Simulation summary

At the TASK level, near-interface N vacancy in Al2O3/GaN(0001) (GaN (0001) Ga-face against Al2O3, interface 1, 4.1 Å into GaN, site bonded to 4 Ga) (remark: one site in one model; one charge is only metastable; the same calculation in HSE06 missed its lab check) shows a transition level above valence band of GaN (+3/+1) of -0.06 eV and a transition level above valence band of GaN (+2/+1) of -0.14 eV.

According to HSE06 hybrid DFT, V_N near the interfaces of SiO2 on polar-terminated GaN (GaN (0001) Ga-face against SiO2, interface 1, 3.9 Å into GaN, site bonded to 4 Ga) (remark: one site in one model; this method missed its lab check) has a transition level above valence band of GaN (+1/0) of 2.89 eV, a transition level below conduction band of GaN (+1/0) of 0.32 eV, a transition level above valence band of amorphous SiO2 (+1/0) of 3.92 eV, a transition level below conduction band of amorphous SiO2 (+1/0) of 3.56 eV, a transition level above valence band of GaN (0/-1) of 2.94 eV and a transition level below conduction band of GaN (0/-1) of 0.27 eV.